MgRuNi$_2$C (#123) / GGA-PBEsol (remark: doubtful: the average over energy may be far from the value at the Fermi level itself, and can even change the other way) / density of states within about 0.4 eV of the Fermi energy 0.486 states/eV per atom
Nb$_5$Pd$_2$ (#139), neutral hydrogen in an interstitial position, 35-atom cell / HSEsol / density of states within about 0.4 eV of the Fermi energy 0.671 states/eV per atom